Compound; Space group; Functional; Remark; Result
hexagonal VZn2; #191; r²SCAN+D4; -; "largest local moment 2.19 Bohr magnetons; saturation magnetization 0.00 T; absolute DOS spin polarization at E_F 0.00 %; lowest energy among non-FM spin configurations, referenced to FM -191 meV per magnetic atom"
triclinic CeScCdH7; #2; r²SCAN+rVV10; the magnetic order is undecided; "largest local moment 0.89 Bohr magnetons; saturation magnetization 0.11 T; absolute DOS spin polarization at E_F 51 %; lowest energy among non-FM spin configurations, referenced to FM 0.0 meV per magnetic atom"
monoclinic FeGa2Te5; #14; r²SCAN+rVV10; -; "largest local moment 2.74 Bohr magnetons; saturation magnetization 0.00 T; absolute DOS spin polarization at E_F 0.00 %; lowest energy among non-FM spin configurations, referenced to FM -88 meV per magnetic atom"
CrAgGe2; Amm2; r2SCAN; -; "largest local moment 3.24 Bohr magnetons; saturation magnetization 0.01 T; absolute DOS spin polarization at E_F 24 %"
trigonal V3Mn2Fe; #164; r2SCAN; -; "largest local moment 2.86 Bohr magnetons; saturation magnetization 0.18 T; absolute DOS spin polarization at E_F 11 %"
tetragonal Ti4Ta7Mn; #131; r2SCAN; -; "largest local moment 3.65 Bohr magnetons; saturation magnetization 0.06 T; absolute DOS spin polarization at E_F 5 %; lowest energy among non-FM spin configurations, referenced to FM 13 meV per magnetic atom"
hexagonal Ca2HfCrC2N2; #194; r2SCAN; -; "largest local moment 1.29 Bohr magnetons; saturation magnetization 0.00 T; absolute DOS spin polarization at E_F 0.00 %; lowest energy among non-FM spin configurations, referenced to FM -120 meV per magnetic atom"
triclinic Ba3ScInN4; #2; r2SCAN; -; "largest local moment 0.44 Bohr magnetons; saturation magnetization 0.00 T; absolute DOS spin polarization at E_F 0.00 %"
tetragonal Ba3MoOSe4; #123; r2SCAN; -; "largest local moment 1.04 Bohr magnetons; saturation magnetization 0.00 T; absolute DOS spin polarization at E_F 0.00 %; lowest energy among non-FM spin configurations, referenced to FM -13 meV per magnetic atom"
LiMnMoO4F; C2/c; r2SCAN; -; "largest local moment 3.99 Bohr magnetons; saturation magnetization 0.00 T; lowest energy among non-FM spin configurations, referenced to FM -8 meV per magnetic atom"
CoIr2S5; I-4; r²SCAN+rVV10; the magnetic order is undecided; "largest local moment 2.06 Bohr magnetons; saturation magnetization 0.10 T; absolute DOS spin polarization at E_F 53 %; lowest energy among non-FM spin configurations, referenced to FM -2 meV per magnetic atom"
tetragonal Ni5Pt7; #123; r2SCAN; -; "largest local moment 1.01 Bohr magnetons; saturation magnetization 0.52 T; absolute DOS spin polarization at E_F 51 %; lowest energy among non-FM spin configurations, referenced to FM 20 meV per magnetic atom"
monoclinic AgTiF6; #5; r²SCAN+U; -; "largest local moment 0.45 Bohr magnetons; saturation magnetization 0.00 T; lowest energy among non-FM spin configurations, referenced to FM -78 meV per magnetic atom"
orthorhombic FeTeSe; #31; r2SCAN; -; "largest local moment 3.17 Bohr magnetons; saturation magnetization 0.00 T; absolute DOS spin polarization at E_F 0.00 %; lowest energy among non-FM spin configurations, referenced to FM -11 meV per magnetic atom"
HfFe; Cmcm; r2SCAN; -; "largest local moment 2.35 Bohr magnetons; saturation magnetization 0.00 T; absolute DOS spin polarization at E_F 0.00 %; lowest energy among non-FM spin configurations, referenced to FM -30 meV per magnetic atom"
SrCa2Fe6As6; C2/m; r2SCAN; -; "largest local moment 2.82 Bohr magnetons; saturation magnetization 0.00 T; absolute DOS spin polarization at E_F 0.00 %; lowest energy among non-FM spin configurations, referenced to FM -173 meV per magnetic atom"
monoclinic EuTa2S6; #15; r2SCAN; the magnetic order is undecided; "largest local moment 6.76 Bohr magnetons; saturation magnetization 0.00 T; absolute DOS spin polarization at E_F 0.00 %; lowest energy among non-FM spin configurations, referenced to FM 0.0 meV per magnetic atom"
triclinic Cu5MoO4; #2; r2SCAN; -; "largest local moment 0.65 Bohr magnetons; saturation magnetization 0.00 T; absolute DOS spin polarization at E_F 0.00 %; lowest energy among non-FM spin configurations, referenced to FM -9.6 meV per magnetic atom"
orthorhombic InTiF4; #62; r²SCAN+U; -; "largest local moment 0.70 Bohr magnetons; saturation magnetization 0.00 T; lowest energy among non-FM spin configurations, referenced to FM -9 meV per magnetic atom"
CuRuO3; P-1; r2SCAN; -; "largest local moment 0.82 Bohr magnetons; saturation magnetization 0.02 T; absolute DOS spin polarization at E_F 12 %"
orthorhombic Co4MnO5; #44; r²SCAN+U; -; "largest local moment 3.93 Bohr magnetons; saturation magnetization 0.00 T; lowest energy among non-FM spin configurations, referenced to FM -115 meV per magnetic atom"
RuIrTeO6; P21/c; r²SCAN+rVV10; -; "largest local moment 0.63 Bohr magnetons; saturation magnetization 0.00 T; absolute DOS spin polarization at E_F 0.00 %; lowest energy among non-FM spin configurations, referenced to FM -73 meV per magnetic atom"
tetragonal MnFe5Pt2; #115; r2SCAN; -; "largest local moment 3.41 Bohr magnetons; saturation magnetization 2.07 T; absolute DOS spin polarization at E_F 44 %; lowest energy among non-FM spin configurations, referenced to FM 74 meV per magnetic atom"
LaCu2InO5; I4/mcm; r2SCAN; -; "largest local moment 0.54 Bohr magnetons; saturation magnetization 0.00 T; lowest energy among non-FM spin configurations, referenced to FM -95 meV per magnetic atom"